crystal & symmetry & system & functional & result \\
\hline
Ag1 Al1 Cd2 Te4 & I4̄ & carriers: electrons & PBEsol, with HSE06's band energies & best-axis electron mobility from a full-matrix-element calculation 1300 cm² V⁻¹ s⁻¹; electron mobility perpendicular to the c axis in a tetragonal, trigonal or hexagonal crystal 1300 cm² V⁻¹ s⁻¹; electron mobility along the c axis 1200 cm² V⁻¹ s⁻¹; μ(m*_DOS/m_0)^(3/2) for electrons 50 cm² V⁻¹ s⁻¹; electron transport relaxation time τ_e 89 fs; abs(S) at n_e = 10¹⁸ cm⁻³ (same model) 210 μV K⁻¹ \\
Cd1 Te1 & - & carriers: both & PBEsol, with HSE06's band energies & best-axis electron mobility from a full-matrix-element calculation 1700 cm² V⁻¹ s⁻¹; μ(m*_DOS/m_0)^(3/2) for electrons 48 cm² V⁻¹ s⁻¹; electron transport relaxation time τ_e 97 fs; abs(S) at n_e = 10¹⁸ cm⁻³ (same model) 190 μV K⁻¹; percentage of n-type resistivity due to acoustic-phonon scattering, rounded to the nearest 5% 0.00 %; DOS effective mass m*_d of electrons with HSE06 band energies 0.09 m_e \\
chalcopyrite CdGeP2 & I-42d & carriers: electrons & PBEsol, with HSE06's band energies & best-axis electron mobility from a full-matrix-element calculation 3800 cm² V⁻¹ s⁻¹; electron mobility perpendicular to the c axis in a tetragonal, trigonal or hexagonal crystal 3300 cm² V⁻¹ s⁻¹; mobility of electrons along the unique axis c of a uniaxial crystal 3800 cm² V⁻¹ s⁻¹; μ(m*_DOS/m_0)^(3/2) for electrons 130 cm² V⁻¹ s⁻¹; electron transport relaxation time τ_e 240 fs; abs(S) at n_e = 10¹⁸ cm⁻³ (same model) 180 μV K⁻¹ \\
MgZnTeSe & R3m & carriers: electrons & PBEsol, with HSE06's band energies & best-axis electron mobility from a full-matrix-element calculation 650 cm² V⁻¹ s⁻¹; electron mobility perpendicular to the c axis in a tetragonal, trigonal or hexagonal crystal 650 cm² V⁻¹ s⁻¹; mobility of electrons along the unique axis c of a uniaxial crystal 600 cm² V⁻¹ s⁻¹; μ(m*_DOS/m_0)^(3/2) for electrons 41 cm² V⁻¹ s⁻¹; electron transport relaxation time τ_e 62 fs; abs(S) at n_e = 10¹⁸ cm⁻³ (same model) 230 μV K⁻¹ \\
NaNbS2 & P63/mmc & carriers: electrons & PBEsol, with HSE06's band energies & best-axis electron mobility from a full-matrix-element calculation 130 cm² V⁻¹ s⁻¹; electron mobility perpendicular to the c axis in a tetragonal, trigonal or hexagonal crystal 96 cm² V⁻¹ s⁻¹; mobility of electrons along the unique axis c of a uniaxial crystal 130 cm² V⁻¹ s⁻¹; μ(m*_DOS/m_0)^(3/2) for electrons 340 cm² V⁻¹ s⁻¹; electron transport relaxation time τ_e 38 fs; abs(S) at n_e = 10¹⁸ cm⁻³ (same model) 530 μV K⁻¹ \\
Be1 Te4 Zn3 & I4̄2m & carriers: both & PBEsol, with HSE06's band energies & best-axis electron mobility from a full-matrix-element calculation 570 cm² V⁻¹ s⁻¹; electron mobility perpendicular to the c axis in a tetragonal, trigonal or hexagonal crystal 570 cm² V⁻¹ s⁻¹; mobility of electrons along the unique axis c of a uniaxial crystal 470 cm² V⁻¹ s⁻¹; μ(m*_DOS/m_0)^(3/2) for electrons 82 cm² V⁻¹ s⁻¹; electron transport relaxation time τ_e 67 fs; abs(S) at n_e = 10¹⁸ cm⁻³ (same model) 330 μV K⁻¹ \\